crystal; symmetry; case; theory; remark; result; lab value
Cd4HgS2Te3; Cm; -; PET-OMAD-S (machine-learned potential); -; "shear modulus (Hill average) 14.28 GPa; Young's modulus (Hill average) 38.82 GPa; highest zone-centre vibration of the computed cell 283.2 cm⁻¹; Poisson's ratio (Hill average) 0.359; longitudinal speed of sound in a polycrystal 3.283 km/s; transverse speed of sound in a polycrystal 1.538 km/s"; -
TaCo5Cu2 intermetallic; I4/mmm, tetragonal; -; r2SCAN meta-GGA; -; volume 11.8 Å³/atom; -
magnesium vanadium oxide Mg3V2O8; Cmce, orthorhombic; Ti substitutional on Mg (Ti_Mg) (site 2 of 2), 1/6 substitution; HSE06 hybrid DFT; -; "calculated widest gap near the Fermi level 2.258 eV; calculated gap between filled and empty levels 2.258 eV; net spin moment of the cell 2 μB; largest spin moment on one atom 0.755 μB"; undoped Mg3V2O8 (Cmce): optical gap = 3.85 eV (fundamental absorption boundary, optical absorption)
FePt3Ni3; R3m; (11-20) surface, 4.0 Å film; r2SCAN meta-GGA; -; work function 4.58 eV; -
Pd3AuSn2Sb6; R-3; (0001) surface, 3.8 Å film; DFT (PBEsol); -; calculated band gap 0.00 eV; -
HfPo; P63/mmc; (11-20) surface, 5.6 Å film; HSE06 hybrid DFT; -; calculated band gap 0.00 eV; -
Sr2Ca3Zn2 intermetallic; C2/m, monoclinic; -; r2SCAN meta-GGA; -; calculated band gap 0.00 eV; -
Fe2AlCd11; Cm; -; WC; doubtful: it includes the strain energy of another functional's geometry; energy of mixing from FeAl6 and FeCd6 in the Cmcm structure 9.842 meV/atom; -
rhodium platinum germanide RhPtGe; F-43m, cubic; neutral Rh-on-Ge antisite (Rh_Ge), 24 atoms per supercell; HSE06 hybrid DFT; -; density of states within about 0.4 eV of the Fermi level 0.389 states/eV per atom; -
calcium lanthanum cobalt phosphide CaLaCo4P4; P4/mmm, tetragonal; -; DFT (PBEsol); -; "elastic constant C13 97.85 GPa; elastic constant C33 135.3 GPa; elastic constant C44 93.87 GPa; largest spin moment on one atom 0.484 μB; Poisson's ratio (Hill average) 0.257; longitudinal speed of sound in a polycrystal 5.955 km/s"; -
Ba2Ag intermetallic; I4/mmm, tetragonal; (1 0 1) slab, 11.7 Å thick; HSE06 hybrid DFT; -; work function 2.34 eV; -
Sn2Cr3Se8; C2/m; -; r2SCAN+rVV10; -; "density of states within about 0.4 eV of the Fermi level 0.237 states/eV per atom; spin polarisation near the Fermi level 23.64 %; largest spin moment on one atom 3.380 μB"; -
Pb3S4Se2Sn3; P-1, triclinic; neutral Sn-on-Pb antisite (Sn_Pb) (site 1 of 2), 36 atoms per supercell; r2SCAN meta-GGA; doubtful: the cells may differ in a second way, such as a distortion that only some of them made, so their differences needn't come from the stated change; largest shift of a host atom 0.259 Å; -
barium gold tin antimonide BaAu2SnSb; I-4m2, tetragonal; (1 0 0) slab, 9.4 Å thick; MGGAC; -; work function 3.76 eV; -
vanadium sulfide V2S3; R-3c, rhombohedral; (11-20) slab, 8.4 Å thick; r2SCAN meta-GGA; doubtful: the cells may be in different spin or electronic states, so their differences needn't come from the stated change; work function 5.31 eV; -
chromium gallium carbide Cr2GaC; R-3m, rhombohedral; (11-20) slab, 5.7 Å thick; r2SCAN meta-GGA; doubtful: it includes the strain energy of another functional's geometry; surface energy 1.93 J/m2; -
Ti3Nb2Ru6Al intermetallic; Pmm2, orthorhombic; neutral Ti vacancy (V_Ti) (next to 1 Al, 1 Nb, 8 Ru and 4 Ti), relative to the pure elements, supercell of 24 atoms; DFT-LDA; doubtful: it includes the strain energy of another functional's geometry; formation energy 3.86 eV; -
indium tin sulfide In2SnS; I-42d, tetragonal; (1 1 0) slab, 6.6 Å thick; DFT (PBEsol); -; surface energy 0.42 J/m2; -
Hf3CrAl2C2; P3m1; -; r2SCAN meta-GGA; doubtful; density of states within about 0.4 eV of the Fermi level 0.342 states/eV per atom; -
Ca2O5STi2; Fmm2, orthorhombic; -; G0W0+BSE; -; "binding energy of the lowest direct exciton 0.774 eV; energy of the lowest bright exciton 4.161 eV; refractive index at 589 nm with excitons 2.107"; -
LaMnRhGe2; I-4m2; -; optPBE-vdW; -; "density of states within about 0.4 eV of the Fermi level 0.703 states/eV per atom; largest spin moment on one atom 2.596 μB"; -
Ir2Ni3 intermetallic; R-3m, rhombohedral; -; r2SCAN meta-GGA; -; "lattice constant a 2.633 Å; lattice constant c 31.05 Å; density 14.98 g/cm³; mean distance to the nearest neighbour 2.543 Å; shortest distance between two atoms 2.468 Å"; -
platinum vanadium sulfide PtV2S6; C2/m, monoclinic; nanosheet, 2L; r2SCAN meta-GGA; -; density of states within about 0.2 eV of the Fermi level 0.178 states/eV per atom; -
CLa3Sb; P6_3/mmc, hexagonal; -; HSE06 hybrid DFT; -; density of states within about 0.4 eV of the Fermi level 0.701 states/eV per atom; -
AsInS; P2_1/m, monoclinic; P substitutional on As (P_As), 1/8 substitution; vdW-DF; doubtful: it includes the strain energy of another functional's geometry; substitution energy 0.15 eV; -
Hf6RuGa2 intermetallic; P-62m, hexagonal; Ge substitutional on Ga (Ge_Ga), 1/6 substitution; r2SCAN meta-GGA; -; "lattice constant a 7.820 Å; lattice constant c 3.319 Å; mean distance from the doped site to its 11 nearest neighbours 2.992 Å; change in volume per atom -0.198 %"; -
bismuth sulfide BiS2; C2/m, monoclinic; Pb substitutional on Bi (Pb_Bi) (site 1 of 2), 1/12 substitution; rVV10; doubtful; substitution energy 0.27 eV; -
tungsten chromium aluminum carbide WCr3Al2C2; P3m1, trigonal; (11-20) slab, 7.2 Å thick; HSE06 hybrid DFT; doubtful: it includes the strain energy of another functional's geometry; surface energy 1.50 J/m2; -
Mg8SiSn3; Pm-3m, cubic; Ga substitutional on Sn (Ga_Sn), 1/6 substitution; PET-OMat-S+D3(BJ) (machine-learned potential); -; substitution energy 0.33 eV; -
vanadium tungsten tantalum carbide VWTaC3; P3m1, trigonal; Ti substitutional on vanadium (Ti_V), 1/4 substitution; r2SCAN meta-GGA; -; "lattice constant a 3.078 Å; lattice constant c 7.525 Å; mean distance from the doped site to its 6 nearest neighbours 2.158 Å; change in volume per atom 1.157 %"; -
Sc2HfZn6 intermetallic; P6/mmm, hexagonal; (10-10) slab, 12.9 Å thick; r2SCAN meta-GGA; -; "mean distance to the nearest neighbour 2.627 Å; distance between the film's outermost nuclei 10.82 Å; shortest distance between two atoms 2.461 Å"; -
MnCrIr6; P-6m2; -; DFT-LDA; -; "density of states within about 0.4 eV of the Fermi level 0.939 states/eV per atom; spin polarisation near the Fermi level 30.81 %; largest spin moment on one atom 2.081 μB"; -